Calculated properties

With HSEsol, we obtain for ScAlO3 (R-3c) (2.5 GPa) a theoretical minimum direct band gap of 5.781 eV.